Computed values

PBE run on tetragonal AgI2Tl (P4/mmm), same cell size and shape as KTlI2 finished: mean distance to the nearest neighbour = 3.686 Å, mean distance from the Ag site to its 8 nearest neighbours = 3.633 Å
r2SCAN run on tetragonal cupric oxide (CuO) (P4_2/mmc), +1.6% biaxial strain parallel to (001), zero out-of-plane strain finished: mean distance to the nearest neighbour = 1.954 Å, shortest distance from O to its first shell of neighbours = 1.954 Å, longest distance from O to its first shell of neighbours = 1.954 Å
PBEsol run on tetragonal BrClInK (P4mm), +2% biaxial strain parallel to (100), zero out-of-plane strain finished: mean distance to the nearest neighbour = 3.269 Å, shortest distance from In to its first shell of neighbours = 3.332 Å, longest distance from In to its first shell of neighbours = 4.099 Å
PBE run on Ga2S3TeTl2, 2D form finished: mean distance to the nearest neighbour = 2.493 Å, height between the outermost atoms = 5.750 Å, lattice constant a = 3.944 Å, lattice constant b = 13.70 Å